ωB97M-V//ωB97X-D3(BJ) gives gaseous TaH2Cl (name: chlorodihydridotantalum) (remark: not checked against measurements; a ground state's spin is unsure) an EA_ad of 1.03 eV and a VDE (anion) of 1.28 eV.
r²SCAN gives an O atom (bonded to 2 In and 1 Zn; 3.93 Å from the defect) at interstitial H (charge -1; as H on metal; nearest metals In at 1.9 Å, In at 2.1 Å, Ga at 3.1 Å, Zn at 3.3 Å and Zn at 3.5 Å) in low-density a-InGaZnO<sub>4</sub> (ρ = 5.24 g/cm³) (remark: not checked against measurements; a learned potential made the glass; usually not the lowest form at this charge; without the cell's charged background, about 0.2 eV higher per unit of positive charge; with the core hole its sign may differ) an initial-state O 1s binding energy relative to the average for oxygen in the defect-free film of -0.50 eV and a defect-induced initial-state shift in the O 1s binding energy of the same atom of -0.09 eV.
LDA gives the polar Pca2₁ phase of HfO<sub>2</sub> with 3.12 cat.% Mn and compensating vacancies on 1.56% of O sites (mechanically free, single SQS configuration Hf<sub>31</sub>MnO<sub>63</sub>, uniform polarization flip, spacer layers turn polar and polar layers turn into spacers) (remark: the same calculation in r2SCAN+rVV10 missed its lab check; another path to the same state is lower; real films switch at far lower fields) an intrinsic coercive field for forward switching, from the steepest slope of the energy path of 22.5 MV/cm and an intrinsic coercive field from the maximum slope of the switching path, backward of 20.6 MV/cm.
ωB97M-V/SMD//B3LYP-D4 predicts that the aqueous cleavage of the Ge-O bond of Ge(OH)3-OSiH3 (a cluster model of SiGe's oxide) by H2O2 (keeping its O-O bond) (3 additional explicit water molecules, 1 M etchant, associative mechanism) (remark: this method missed its lab check) has an electronic energy of the entrance-channel complex relative to the separated-reactant asymptote of -45.4 kJ mol⁻¹, a TS1 electronic energy relative to infinitely separated reactants (Ge-O bond forming, H transferring) of -12.7 kJ mol⁻¹, an electronic energy of the intermediate (IM, adduct) relative to the separated-reactant asymptote of -21.5 kJ mol⁻¹, an electronic energy of TS2 (Ge-O bond cleavage and H transfer) relative to the separated reactants of 7.8 kJ mol⁻¹ and a product complex (PC) electronic energy relative to infinitely separated reactants of -24.1 kJ mol⁻¹.
RPBE predicts that hexagonal Ti (titanium) [P6<sub>3</sub>/mmc, No. 194] has a cohesion energy of 4.81 eV per atom. Experiment gives Ti (hcp, P63/mmc) a cohesive energy of 468.92 kJ/mol.
r2SCAN+rVV10 gives CH<sub>4</sub> adsorbed on a β-Si<sub>3</sub>N<sub>4</sub>(0001) surface terminated with 6.0 OH nm⁻² and 6.0 NH nm⁻² (adsorbed as the whole molecule, 0.67 per square nanometre) (remark: the surface is metastable, as it has a lower form) a closest-contact distance between adsorbate H and surface H atoms not bonded to each other of 2.29 Å and a largest change in carbon-hydrogen bond length on adsorption of 0.002 Å.
ωB97M-V/SMD//B3LYP-D4 gives the aqueous silicon nitride etch step in which water breaks the Si-N bond of the model cluster SiF<sub>3</sub>-NHSiH<sub>3</sub> with the help of ethylene diamine (3 additional explicit water molecules, 1 M etchant, associative mechanism) (remark: this method missed its lab check; no saddle was found, so a constrained structure stands in for it) an electronic energy of TS1 (Si–O bond formation) relative to the isolated reactants of -31.4 kJ mol⁻¹.
HSE06 ΔSCF on r2SCAN geometries predicts that an O<sub>i</sub>-O<sub>i</sub> pair in 4H-silicon carbide (4H polytype, charge 0, on the C site with 4 Si at 1.88 to 1.90 Å, atom: O with 1 C at 1.42 Å and 2 Si at 1.69 to 1.90 Å, part of the defect) (remark: such values missed their lab check) has an O 1s XPS chemical shift vs. O on the C site (q = +2) of -1.16 eV.
transition-state theory on PBEsol with r2SCAN+rVV10's prefactor predicts that a single Cu adatom on W(110) with 0.25 ML In substituted into the top layer (remark: not checked against measurements; the added element's arrangement is assumed) has a hop frequency per pathway in the easiest direction at 25 °C of 0.030 s⁻¹, a hop frequency per pathway in the easiest direction at 100 °C of 20 s⁻¹, a hop frequency per pathway in the easiest direction at 250 °C of 34000 s⁻¹ and a hop frequency per pathway in the easiest direction at 400 °C of 2.1e+06 s⁻¹.
LAK on r2SCAN geometries gives an O atom (bonded to 1 In, 1 Ga and 1 Zn; 2.88 Å from the defect) at an O vacancy holding one H (charge -1; as H on metal; the missing O was bonded to 2 Ga and 1 Zn; nearest metals Zn at 1.9 Å, Ga at 2.0 Å, Ga at 2.7 Å, Ga at 3.2 Å and In at 3.4 Å) in amorphous indium gallium zinc oxide with an atomic ratio of In:Ga:Zn = 1:3:2 (remark: such values missed their lab check; a learned potential made the glass; metals trap two of the electrons, and in HSE06 such forms are almost never as stable as charge +1) a ¹⁷O C_Q of 3.41 MHz.
ωB97M-V//ωB97X-D3(BJ) gives the bimolecular gas-phase exchange Hf(CH<sub>3</sub>O)<sub>4</sub> + Si<sub>2</sub>H<sub>6</sub> → HfH(CH<sub>3</sub>O)<sub>3</sub> + CH<sub>3</sub>OSiH<sub>2</sub>SiH<sub>3</sub> an Eckart tunnelling factor κ at 100 °C for the highest TS of 1, an Eckart tunnelling factor κ at 200 °C for the highest TS of 1, an Eckart tunnelling factor κ at 300 °C for the highest TS of 1 and an Eckart tunnelling factor κ at 400 °C for the highest TS of 1.
one-shot HSE06 on r2SCAN+rVV10 orbitals and geometries predicts that a freestanding (110)-oriented HfO<sub>2</sub> thin film 8 cation layers thick, cut from the ferroelectric orthorhombic Pca2_1 phase (biaxially strained by -3%, bare surfaces, polar axis [001]) (remark: this method missed its lab check; it may have no barrier to the lower form; only metastable; the k-mesh can miss a band edge) has a bulk-referenced ionization potential (average of the two surfaces) of 6.99 eV.